Computed values

formula & space group & system & method & remark & result \\
\hline
Ag4Cu3 (001) surface & C2/m & 22.6 Å film & HSE06 hybrid DFT & - & calculated E_gap 0.00 eV \\
Fe4Pt3Pd2 (100) surface & C2/m & 8.0 Å film & r2SCAN+rVV10 & doubtful & spin polarization near the Fermi level -61.19 % \\
Rb2K2LiAgAs2 & P-1 & - & vdW-DF & doubtful & directional harmonic mean hole mass ⟨1/m_h*⟩⁻¹ 3.823 m0 \\
Mn4AlGa3Ge4 & I4mm & - & DFT (PBEsol) & - & net magnetization 0.55 μ_B/atom \\
SnTiO3 & Pm & Ag substituting for Sn, 1 in 6 & r2SCAN meta-GGA & - & length of lattice vector a 3.771 Å; b lattice parameter 3.762 Å; unit cell dimension c 4.581 Å; doped-site bond distance d_avg, averaged over the 4 nearest neighbours 2.566 Å; volumetric strain based on volume per atom -1.675 % \\
CsRb3Ba4As2Sb2 & I4mm & - & HSE06 hybrid DFT & - & formation energy from the elements -0.84 eV/atom \\
triiron boride (010) surface & Pnma & 6.5 Å film & DFT-LDA & - & DOS near E_F (about ±0.2 eV) 0.955 states/eV per atom; spin polarization near the Fermi level -25.12 %; largest local spin magnetic moment μ_spin 2.409 μB \\
CdHg3S2Te2 (11-20) surface & R3m & 10.9 Å film & HISS & - & calculated direct gap E_g,dir 1.513 eV \\
Sc5CoAg4 & P4/mmm & (101) surface, 9.6 Å film & BEEF-vdW & - & electron work function 3.69 eV \\
ScAgSe2 & R3m & neutral Se self-interstitial (Se_{i}), 28-atom cell & DSH & - & calculated widest band gap in the vicinity of the Fermi level 2.081 eV; calculated E_gap (HOMO-LUMO) 2.081 eV \\
IrRhZn4Si2 (11-20) surface & P-6m2 & 6.0 Å film & DFT-LDA & doubtful & DOS near E_F (about ±0.2 eV) 0.452 states/eV per atom \\
CuNb2Sb3 & P-4m2 & - & DFT (PBEsol) & - & atomic volume 19.2 Å³/atom \\
CrSb3Se8 & R-3m & - & HSE06 hybrid DFT & - & largest local spin magnetic moment μ_spin 3.009 μB \\
V2MnPd6 & C2/m & - & DFT (PBEsol) & doubtful & calculated E_gap 0.00 eV \\
La3Mn2N5 (010) surface & Immm & 7.5 Å film & HSE12s & not the ground state & calculated E_gap 0.00 eV \\
Pt5Pd4 (001) surface & Immm & 17.5 Å film & DFT (PBEsol) & - & electron work function 5.57 eV \\
tungstenite (tungsten disulfide) & P63/mmc & neutral Ar interstitial defect (Ar_{i}), 24-atom cell, W-rich & rev-vdW-DF2 & - & defect formation energy 3.39 eV \\
Ba2Zn4AlSn3 & P-4m2 & - & HSE06 hybrid DFT & - & atomic volume 24.9 Å³/atom \\
Sr7Au3 & P63mc & neutral Sr vacancy defect (VSr) (site 3 of 3), 40-atom cell, Sr-rich & r2SCAN meta-GGA & - & defect formation energy 1.13 eV \\
Nb3N (100) surface & Pnma & 13.7 Å film & r2SCAN meta-GGA & - & DOS near E_F (about ±0.2 eV) 0.558 states/eV per atom \\
B7N4P3 & Cm & nanosheet, 1 layer & rVV10 & - & energy of cleavage 0.37 J/m2 \\
Ta5Ru & - & (010)-cut slab, about 14 Å thick ({110} on the underlying cubic axes), with Nb for the outermost Ta & AM05 & - & calculated E_gap 0.00 eV \\
LaCoC2 & Cc & (010) surface, 10.8 Å film & r2SCAN+rVV10 & - & ionization potential (IP) 2.97 eV \\
dimanganese boride (010) surface & Fddd & 7.1 Å film & HSE06 hybrid DFT & doubtful: the cells may be in different spin or electronic states, so their differences needn't come from the stated change & electron work function 4.11 eV \\